Computed values

According to r²SCAN, an O atom (bonded to 1 In and 2 Ga; 3.15 Å from the defect) at an O vacancy holding one H (charge -1; as H on metal; the missing O was bonded to 2 Ga; nearest metals Ga at 1.9 Å, Ga at 2.3 Å, Zn at 2.6 Å, Ga at 2.9 Å and Zn at 3.0 Å) in amorphous In-Ga-Zn oxide (In:Ga:Zn = 1:4:1) (remark: not checked against measurements; a learned potential made the glass; metals trap two of the electrons, and in HSE06 such forms are almost never as stable as charge +1; without the cell's charged background, about 0.2 eV higher per unit of positive charge; with the core hole its sign may differ) has an O 1s binding energy shift in the initial-state approximation, relative to the O mean in the pristine film of -0.09 eV and an initial-state ΔBE(O 1s) vs. the same atom without the defect of 0.08 eV.
At the PBEsol ΔSCF on r²SCAN+rVV10 geometries level, a C atom (bonded to H and 2 C) of intact adsorbed hexafluoroacetylacetone (enol) on bare (101) surface of anatase TiO$_{2}$ (surface coverage 0.86 nm⁻²) (remark: not checked against measurements; at best metastable, as a reacted form is lower) shows a C 1s binding energy minus that of C attached to H and 2 C in gas-phase hexafluoroacetylacetone of -2.02 eV.
At the r²SCAN ΔSCF on r²SCAN+rVV10 geometries level, a Cl atom (in Cl3W; bonded to W) of the adsorbed product of the step WCl4* → WCl3* + Cl* (earlier: WCl5 dissociates at its bond to Cl) on Ir(111) (clean surface) (surface coverage 0.98 nm⁻²) (remark: not checked against measurements; the product may have lower forms) shows a Cl 2p3/2 BE shift, initial-state part (adsorbate-free surface WF added, reference: Cl bonded to H in gas-phase HCl) of -0.39 eV.
At the PBEsol ΔSCF on r²SCAN geometries level, a Hf atom (bonded to 5 O at 2.04 to 2.14 Å and 1 F at 2.28 Å; bonded to the added F; 2.9 Å into the amorphous HfO2 from the electrode's outer plane) at F on O's site (1.8 Å into the amorphous HfO2 from the electrode's outer plane) in a stack of Ti$_{3}$AlC(001)/amorphous HfO$_{2}$/Ti$_{3}$AlC(001) (remark: atoms' shifts narrowly missed their lab check; one small model of the interface; the stack's own moments are left out; a final state screened by an electron from the metal, up to 1 eV under the poorly screened one; the oxide's binding energies are probably too high) shows a Hf 4f binding energy relative to gas-phase HfF$_{4}$ (solid referenced to the Fermi level, gas to the vacuum level) of -8.15 eV.
At the RPBE level, an interstitial O atom at the asymmetrical (3 $\bar{4}$ 0)/(2 $\bar{1}$1 10) boundary of a Σ75 (52.2°) bicrystal of CsCl-type NiAl (site ranked 45 of 141 by stability with a machine-learned interatomic potential (1 = most stable), 0.81 solute atoms/nm²) (remark: not checked against measurements; counted from an added atom in the bulk, though it's lower there on a host's site) shows a segregation energy from an interstitial site in bulk NiAl (negative if bound) of -0.90 eV.
At the HSE06-D3(BJ)//r²SCAN+rVV10 level, the reaction O-H* + SiMe(OMe)3 + MeNH2 → O-SiMe(OMe)2* + MeOH + MeNH2 (first ligand exchange) on OH-terminated α-cristobalite SiO$_{2}$(101) with 4.9 OH nm⁻² as single silanols (calculated in a cell of 1.63 square nanometers) shows a calculated E$_{LUMO}$ − E$_{HOMO}$ of the thin slab before the step (surface states counted) of 7.75 eV, a highest occupied level of the slab relative to the vacuum level before the reaction of -9.20 eV, a slab LUMO energy relative to vacuum before the reaction step of -1.44 eV, a calculated thin-slab band gap including surface states after the reaction and removal of any gaseous product of 7.12 eV, a highest occupied orbital energy E$_{HOMO}$ of the reacted slab (vacuum level at zero, any gaseous product desorbed) of -7.97 eV and a vacuum-referenced LUMO level of the slab after the step and desorption of any gaseous product of -0.85 eV.
According to HSE06 ΔSCF on r²SCAN+rVV10 geometries, a Ti atom (in C6H18N3Ti; bonded to 3 N, and to Si of the surface) of the adsorbed product of the step Ti(NMe2)4 → Ti(NMe2)3* + NMe2* on Si(100)-p(2×2) (clean, buckled dimers) (surface coverage 0.85 nm⁻²) (remark: its lab check passed, but had no case like this; its calibration, in a metal, may not carry over; the product may have lower forms; less sure, as electrons probably drifted into a level that the hole pulls down; less sure for a transition metal in a compound) has an E$_{B}$(Ti 2p3/2) (adsorbate-free surface E$_{vac}$ = 0, calibrated to one experimental line) of 460.50 eV.
According to r²SCAN, a Zn atom (bonded to 4 O; 3.38 Å from the defect) at an O vacancy with one H 3.4 Å away (charge -1; as H on metal; the missing O was bonded to 1 Ga and 2 Zn; the metals nearest to the vacant site are Zn at 1.6 Å, Zn at 1.7 Å, Zn at 2.1 Å, Zn at 2.2 Å and Zn at 3.3 Å) in a-In–Ga–Zn–O with cation ratio In:Ga:Zn = 1:1:4 (remark: not checked against measurements; a learned potential made the glass; it may ionize in a larger cell; metals trap two of the electrons, and in HSE06 such forms are almost never as stable as charge +1; includes a lasting rearrangement of the glass; without the cell's charged background, about 0.2 eV higher per unit of positive charge; with the core hole its sign may differ) has a Zn 1s binding energy shift in the initial-state approximation, relative to the Zn mean in the pristine film of 0.36 eV and an initial-state ΔBE(Zn 1s) vs. the same atom without the defect of -0.16 eV.
According to RPBE on r²SCAN geometries, an extra B atom in amorphous W64B20N16 (relaxed from the largest voids, mean over sites) (remark: the same calculation in r2SCAN missed its lab check; a learned potential made the glass; the glass settled further at some sites; single hops understate the barrier to diffusion) has a smallest single-jump activation barrier of 1.27 eV and a dissolution energy at the saddle point of the lowest-barrier hop, relative to bulk B of 1.03 eV.
At the r²SCAN level, an O atom (bonded to 1 Ga and 3 Zn; 3.00 Å from the defect) at an O vacancy (charge 0; the missing O was bonded to 2 In and 1 Ga; nearest metals In at 1.6 Å, Ga at 1.7 Å, In at 2.4 Å, Zn at 3.3 Å and In at 3.6 Å) in a-In–Ga–Zn–O with cation ratio In:Ga:Zn = 5:1:6 (remark: such values missed their lab check; a learned potential made the glass; it may ionize in a larger cell; the sign means little, as η is near 1) shows a C_Q(¹⁷O) of -2.53 MHz and a η$_{Q}$ of 0.99.
According to HSE06-D3(BJ)//r²SCAN+rVV10, the etch step (*N)2(*NH)SiCl + HF(g) + H2O(g) → (*N)(*NH)SiClF + *NH + H2O(g) (HF breaking the Si-N back bond (to *N), with H2O as the proton's relay) on β-Si$_{3}$N$_{4}$(0001) with Cl and NH coverages of 6.0 and 6.0 nm⁻² (computational cell spanning 1.50 nm² in the surface plane) (remark: one edge is a state of the slab's back) has a calculated thin-slab energy gap before the reaction step, taking surface states into account of 4.97 eV, a highest occupied level of the slab relative to the vacuum level before reaction of -7.06 eV, a lowest unoccupied level of the slab relative to the vacuum level before reaction of -2.09 eV, a calculated thin-slab band gap including surface states after the reaction step and removal of any gaseous product of 4.98 eV, a highest occupied orbital energy ε$_{HOMO}$ of the slab relative to E$_{vac}$ (post-step, any volatile product removed) of -7.13 eV and a vacuum-referenced energy of the slab's lowest unoccupied state after reaction and desorption of any volatile product of -2.15 eV.
At the r²SCAN+rVV10 level, one Ar atom in amorphous Y2O3 (at one cell's lowest site, centred 2.14 Å from the nearest atom of the undisturbed glass, closest contact Ar to Y 2.73 Å, at rest) (remark: a learned potential made the glass; bonds of the glass change) shows a maximum guest harmonic frequency in the frozen-host approximation of 220 cm⁻¹, a harmonic vibrational frequency of the guest's 2nd highest mode with the glass atoms frozen of 160 cm⁻¹ and a harmonic wavenumber ν̃ of the 3rd highest guest mode in a rigid glass matrix of 130 cm⁻¹.
According to r²SCAN molecular dynamics, a recoil event initiated on the aluminum sublattice of AlF$_{3}$ (α-AlF$_{3}$, 6-fold F-coordinated knock-on atom, 176-atom supercell, 0 K, kick direction about 3° from [10$\bar{1}$0], 40° from the nearest bond, impact parameter 1.1 Å to the F atom 1.4 Å ahead, a single 81 eV recoil event) has a displacement of the primary knock-on atom from its lattice site at 3.28 fs of 0.78 angstrom, a displacement of the primary knock-on atom from its lattice site at 4.72 fs of 1.10 angstrom, a displacement of the primary knock-on atom from its lattice site at 7.28 fs of 1.64 angstrom, a displacement of the primary knock-on atom from its lattice site at 11.01 fs of 2.41 angstrom, a displacement of the primary knock-on atom from its lattice site at 15.95 fs of 3.40 angstrom and a displacement of the primary knock-on atom from its lattice site at 23.67 fs of 4.56 angstrom.
At the HISS level, interstitial H near the interface of amorphous Al2O3 on bixbyite In2O3(001) (2.6 Å into the bixbyite In2O3 from interface 2, bonded to 1 O at charge +1, bonded to 1 Al + 1 In at charge -1) (remark: one site in one model; a metastable level in HSE06; not converged with the cell's size; its depth differs with its charge; the same calculation in HSE06 missed its lab check) shows a 0/-1 transition level above the VBM of bixbyite In$_{2}$O$_{3}$ of 1.92 eV.
According to GGA-PBEsol, Ti at the Σ17 (410) symmetric tilt grain boundary about [001] in fcc Cu (substitutional at Cu site, 1.26 solute atoms/nm²) (remark: the functionals differ on the solute's moment) has a titanium solute magnetic moment of 0.00 μB.
According to r²SCAN, an O atom (bonded to 4 In; 3.28 Å from the defect) at interstitial H (charge -1; as H on metal; nearest metals In at 1.8 Å, In at 1.9 Å, Ga at 2.8 Å, In at 3.1 Å and In at 3.4 Å) in a-InGaO (In:Ga = 3:1) (remark: not checked against measurements; a learned potential made the glass; usually not the lowest form at this charge; without the cell's charged background, about 0.2 eV higher per unit of positive charge; with the core hole its sign may differ) has an O 1s binding energy shift in the initial-state approximation, relative to the O mean in the pristine film of 0.50 eV and an initial-state ΔBE(O 1s) vs. the same atom without the defect of 0.04 eV.
According to r²SCAN, Ta (space group #229) (under uniaxial tension along [111], all other stress components relaxed) (remark: the structure may change to another form before the highest stress; past the first instability in r2SCAN) has a volumetric strain at a tensile strain of 20% of 6.7 %.
According to rev-vdW-DF2//r²SCAN+rVV10, the reaction NH3(g) → NH2* + H* (dissociative adsorption) at the two atoms of one dimer (bare Si and bare Si) on 2×1-reconstructed 3C-SiC(001) surface, otherwise fully H-terminated (cell cross-section 1.52 nm² parallel to the surface) (remark: not checked against measurements) has an energy of adsorption before reaction, with negative values for bound states of -1.59 eV and a ΔE$_{rxn}$ from the separated reactants to the product of -3.15 eV.
At the r²SCAN level, an O atom (bonded to 1 In, 1 Ga and 2 Zn; 3.73 Å from the defect) at an O vacancy holding one H (charge +1; as H on metal; the missing O was bonded to 1 In, 2 Ga and 1 Zn; nearest metals Ga at 1.8 Å, Zn at 2.2 Å, In at 2.4 Å, Ga at 3.1 Å and Zn at 3.5 Å) in amorphous In-Ga-Zn oxide (In:Ga:Zn = 2:3:1) (remark: not checked against measurements; a learned potential made the glass; includes a lasting rearrangement of the glass; without the cell's charged background, about 0.2 eV higher per unit of positive charge; with the core hole its sign may differ) shows an O 1s binding energy shift in the initial-state approximation, relative to the O mean in the pristine film of 0.22 eV and an initial-state ΔBE(O 1s) vs. the same atom without the defect of 0.03 eV.
At the r²SCAN level, a Ga atom (bonded to 4 O; 3.66 Å from the defect) at an O vacancy (charge 0; the missing O was bonded to 1 In and 2 Ga; nearest metals Ga at 1.7 Å, Ga at 2.0 Å, In at 2.4 Å, In at 2.9 Å and Ga at 3.7 Å) in a-InGaO (In:Ga = 2:1) (remark: not checked against measurements; a learned potential made the glass; it may ionize in a larger cell; with the core hole its sign may differ) shows a Ga 1s binding energy shift in the initial-state approximation, relative to the Ga mean in the pristine film of 0.37 eV and an initial-state ΔBE(Ga 1s) vs. the same atom without the defect of -0.01 eV.
At the r²SCAN level, Cr migration by the vacancy mechanism in RhAl (space group Pm-3m) (on Al's site, paired with a vacancy of Al) (remark: not checked against measurements; activation energies built on it missed their lab check) shows a barrier to long-range 3D migration of 2.94 eV and an E$_{saddle}$,max (solute hops) − E$_{min}$ (solute–vacancy pair) of 2.94 eV.
According to HSE, a pair made of a substitutional O impurity and a substitutional O impurity in diamond (C) (charge -1, spin 1/2, about Cs symmetry, nucleus: C with 4 C at 1.53 to 1.55 Å, 2.35 Å from the atom with the most spin) has a ¹³C hyperfine A-tensor eigenvalue closest to zero of 26.5 MHz, an intermediate-magnitude principal value of the ¹³C hyperfine tensor of 27.1 MHz, a ¹³C hyperfine tensor eigenvalue with the largest absolute value of 35.3 MHz and a core-polarization contribution to the ¹³C isotropic hyperfine coupling constant of -2.13 MHz.
According to rev-vdW-DF2, SiHCl2 adsorbed on Si-terminated CoSi2(111) precovered with 3.6 CO per nm² (1.12 nm² cell) has a closest Si(ads)–Co(surf) contact of 2.28 angstrom, a shortest Si_ads–Si_surf distance of 2.83 angstrom, a maximum Cl–Si bond distance in the adsorbate of 2.13 angstrom and a Si–H bond length in the adsorbate of 1.50 angstrom.
At the ωB97M-V//ωB97X-D3(BJ) level, the ligand redistribution SiH$_{2}$ClCH$_{2}$CH$_{3}$(g) + Zn(C$_{2}$H$_{5}$)$_{2}$(g) → SiH$_{2}$(CH$_{2}$CH$_{3}$)$_{2}$(g) + Zn(C$_{2}$H$_{5}$)Cl(g) (remark: not checked against measurements) shows an enthalpy of activation at 298 K (singlet pathway, from separated reactants) of 91.1 kJ mol⁻¹.
According to r²SCAN, Nb$_{\mathrm{i}}$ diffusion in TiSi$_{2}$ (space group #63) (axes a < c < b) (remark: not checked against measurements) has a migration energy in the (010) plane of 1.86 eV, a barrier to long-range 3D migration of 3.27 eV, a dissolution energy of Nb at the rate-limiting saddle point (reference: bulk niobium) of 6.25 eV, an E$_{int}$ − E$_{min}$, with E$_{int}$ for the true interstitial and E$_{min}$ for the lowest-energy form, on a host site of 0.86 eV and a diffusion barrier between interstitial sites, excluding paths that rest on a host atom's site of 2.47 eV.
At the r²SCAN level, an O atom (bonded to 2 Ga and 1 Zn; 2.56 Å from the defect) at an O vacancy (charge +2; the missing O was bonded to 2 Ga and 1 Zn; nearest metals Zn at 1.7 Å, Ga at 2.2 Å, Ga at 2.6 Å, Ga at 3.1 Å and Zn at 3.1 Å) in amorphous Ga-Zn oxide (Ga:Zn = 2:1) (remark: such values missed their lab check; a learned potential made the glass; includes a lasting rearrangement of the glass) shows a C_Q(¹⁷O) of 5.82 MHz and a η$_{Q}$ of 0.55.
According to r²SCAN+rVV10, the reaction N-H* + TiCl4 → N-TiCl3* + HCl (first ligand exchange) on (10$\bar{1}$0) surface of GaN with one NH$_{2}$ group on each outermost gallium atom and one hydrogen atom on each outermost nitrogen atom (calculated in a cell of 0.99 square nanometers) has a highest occupied level of the slab relative to the vacuum level before the reaction of -5.08 eV, a slab LUMO energy relative to vacuum before the reaction step of -2.52 eV, a highest occupied orbital energy E$_{HOMO}$ of the reacted slab (vacuum level at zero, any gaseous product desorbed) of -6.62 eV and a vacuum-referenced LUMO level of the slab after the step and desorption of any gaseous product of -4.10 eV.
According to PBEsol at r²SCAN's lattice, a pair made of Si on the Hf site and Si-site B in HfSiO$_{4}$ (space group #141) (Cs-symmetric defect, net charge -2) has an average B–O bond length over 2 bonds to the defect B of 1.469 angstrom.
At the optB86b-vdW level, a WS$_{2}$ multilayer of 6 layers in the AbA BcB CaC BcB AbA BcB stacking order (stacking listed bottom to top, anions in uppercase) (remark: not checked against measurements) shows an in-plane lattice constant held at the single-layer value of 3.168 angstrom, a potential step (top vacuum minus bottom vacuum) of -57.3 mV and an out-of-plane polarization P_2D (positive upward) of -0.507 pC/m.
At the optB88-vdW on rev-vdW-DF2 geometries level, an ordered monolayer of the thiol C4H10S (R-SH → RS* + H*, R = butyl, H* on a surface anion) on uncoated rutile-phase GeO$_{2}$(110) (remark: this kind of calculation missed its lab check; sensitive to the slab's thickness; at one density or more, not every molecule is bonded to the surface; at one density or more, protons moved, so the layer isn't quite the equation's product) shows a surface coverage that minimizes the energy per molecule (out of 2.8, 3.74 and 4.2) of 2.80 molecules/nm².
At the GGA-PBEsol level, anatase TiO2 with 4 P for Ti and 1 Ti vacancy in 12 formula units (lowest arrangement found, stress-free, space group P1) (remark: not checked against measurements; the anatase cell is partly reconstructed) shows a softest optical mode frequency at Γ (35 atoms per cell, LO-TO splitting not included) of 82 cm⁻¹ and a highest zone-centre optical phonon frequency in the 35-atom cell without LO-TO splitting of 1165 cm⁻¹.
At the PBE0-D4//rev-vdW-DF2 level, solid Mn(C5H5)(C3H2F2)(CO)2 (C3H2F2 has SMILES C=C=C(F)F) (molecular crystal, space group P-1, 2 formula units per primitive cell) (remark: the same calculation in rev-vdW-DF2 missed its lab check on differences between like compounds) shows an E$_{sub}$ (no ZPE or thermal corrections) of 80.0 kJ mol⁻¹, a solid-to-gas enthalpy change at 298 K of 74.9 kJ mol⁻¹ and a D4 contribution to ΔE$_{sub}$ (static) of 80.6 kJ mol⁻¹.